First-principles data

When interstitial O in wurtzite ZnO in P63mc (charge +1, spin 1/2, about C1 symmetry, nucleus: Zn with 4 O at 1.91 to 2.07 Å, 2.07 Å from the atom with the most spin) is calculated with DD-PBE0 on HSE06 geometries, the quadrupole coupling constant of ⁶⁷Zn is 41.1 MHz and the Voronoi spin population of the atom is 0.011 electrons.